Computed values

Formula & Symmetry & Case & Theory & Remark & Result \\
\hline
AgAuZnSiS4 & I-4, no. 82 & - & hybrid DFT (HSE06) & - & cell volume per atom 20.8 Å3/atom \\
Ti6MoCu & Pmmm, no. 47 & - & MACE-MPA-0 (machine-learned potential) & - & ΔE_f -0.05 eV per atom \\
Sc3Sn & Pm-3m, no. 221 & - & DFT (r2SCAN) & - & near-Fermi-level density of states (DOS, window half-width ≈ 0.2 eV) 2.011 states/eV per atom; ⟨v_F⟩ 2.051 10⁵ m/s; polycrystalline shear modulus in the Voigt-Reuss-Hill approximation 29.59 GPa; E_VRH 77.38 GPa; single-crystal elastic constant C11 91.19 GPa; single-crystal elastic constant C12 55.02 GPa \\
Sc5BiSiSe3S2 & Cm & - & DFT (PBEsol) & - & ΔE_f -1.34 eV per atom \\
ordered AlP0.25Sb0.75 & R3m, no. 160 & - & PBEsol0 & - & calculated band gap 1.52 eV \\
C26H12Te8 & P-1 & - & DD-RSH-CAM & - & calculated E_g^dir 2.305 eV \\
H-type La2Si2O7 & - & ε_[010] = -0.75%, uniaxial & DFT (PBEsol) & - & static dielectric constant κ 14.9 \\
W4Mn3 & R-3m, no. 166 & - & DFT (r2SCAN) & doubtful & calculated density 14.38 g cm⁻³; avg. NN distance r_NN 2.644 Å; lattice constant a 4.397 Å; length of lattice vector c 18.63 Å; mean Mn-site bond distance (CN = 8) 2.684 Å \\
LaPd2Al2 & P4/nmm, no. 129 & biaxial ε_∥ = +0.5%, (001) plane & optPBE-vdW & - & cell volume per atom 20.2 Å3/atom \\
CClP & I4mm, no. 107 & at p = 1.5 GPa & rVV10 & - & average electron effective mass 0.83 m0 \\
In3BP2Sb2 & Pm, no. 6 & - & vdW-DF & - & near-Fermi-level density of states (DOS, window half-width ≈ 0.2 eV) 0.413 states/eV per atom \\
Be5Fe & F-43m, no. 216 & ε_[001] = +3%, uniaxial & PBEsol+DMFT & - & maximum dynamically screened moment of a d shell in the paramagnetic state 0.859 μ_B; largest equal-time local magnetic moment of any d shell 1.779 μ_B; mass enhancement factor 1.877 \\
Ti8Fe3Ag & P4/mmm, no. 123 & - & DFT (PBEsol) & - & single-crystal elastic constant C33 215.9 GPa; single-crystal elastic constant C44 65.98 GPa; Poisson's ratio (Voigt–Reuss–Hill average) 0.306; speed of sound (longitudinal, polycrystalline) 6.174 km/s; S-wave velocity of the polycrystalline material 3.263 km/s; elastic-constant Debye temperature T_D 446.3 K \\
S & P42/mnm & at 4 GPa & rev-vdW-DF2 & doubtful & near-Fermi-level density of states (DOS, window half-width ≈ 0.2 eV) 0.515 states/eV per atom; ⟨v_F⟩ 5.782 10⁵ m/s \\
Ta3W2Mo & Cmmm & +1% biaxial strain in the (100) plane & EAM (force field) & - & cell volume per atom 16.9 Å3/atom \\
PtAl3 & P63/mmc & - & DFT (PBEsol) & - & cell volume per atom 15.8 Å3/atom \\